DFT results

Task: estimate the HSEsol result for InAu2Sb [R-3m] (+0.8% uniaxial strain along [1-100]).
Answer: near-Fermi-level density of states (DOS, window half-width ≈ 0.2 eV) 0.378 states/eV per atom, average vF 12.48 10⁵ m/s, total energy per atom referenced to zero strain -0.140 meV/atom and uniaxial stress σ (positive in tension) -0.368 GPa

Q: What does r2SCAN+D3(BJ) give for 2H-S2Ta (+1.5% [1-100] uniaxial strain)?
A: The average lateral strain is -0.309 %.